Within r²SCAN with HSE06 band edges, rock-salt BaO (Fm-3m, #225) is found to have a p-type limit of E_F − E_V of 0.24 eV and an n-type pinning energy below the conduction band minimum of -0.81 eV.
MgIr4ZnGa2 (0 0 1) (P4/mmm, #123) (terminated by a half-occupied layer of MgGa, with 2 Ir beneath) was studied in r²SCAN, where its work function equals 3.83 eV.
Within r²SCAN, a neutral Pt vacancy in SrPtIn (Pnma) (Pt-rich) is found to have a formation energy before geometry optimization of 2.04 eV and a net moment change of 0.0 μ_B.
Within r²SCAN, Sc4HfAg3 (1 0 1) (P4/mmm, #123) (Ag-terminated, with Sc and Ag beneath) is found to have a work function of 3.79 eV.
Within r²SCAN+rVV10, the Ba–Sb exchange defect in Ba2Sb3 (P21/c, #14) (charge: 0) (remark: ends as another defect, in which an exchanged atom lies far from the site that it was given) is found to have an energy cost of swapping two nearby atoms of 2.11 eV.
The (001) surface of CsAuTe (Pmma) (ending in CsTe over 2 Au) was studied in r²SCAN+rVV10, where its change in distance of the outermost Te atoms from the slab midplane on relaxation equals 0.02 Å and its change in distance of the outermost Cs atoms from the slab midplane on relaxation equals 0.02 Å.
Interstitial oxygen (O_i) diffusion in hexagonal ZrO (path: the easiest) was studied in r²SCAN on a learned potential's paths, where its migration energy barrier equals 3.30 eV.
Ag2SiS3 (P21/c, #14) was studied in r²SCAN, where its atomic volume equals 21.5 Å^3/atom.